Simulation summary

Compound & Case & Method & Remark & Result \\
\hline
180° domain wall on the (100) plane of Pca2_1 Hf0.5Zr0.5O2 & with the tetragonal pattern reversed and the polar layers in register, cations ordered in planes that alternate along c, at -1% biaxial strain across the polar axis & r2SCAN+rVV10 & not checked against measurements; the cell's two walls differ; the functionals may have ended in unlike forms of the wall & γDW 219.6 mJ/m² \\
R3c-LiNbO3, 180° wall on (11-20) & Y wall, -1% biaxial strain perpendicular to the polar axis & LDA on r2SCAN+rVV10 geometries & not checked against measurements & γDW 130.8 mJ/m²; domain-wall migration barrier per unit area 41.4 mJ/m² \\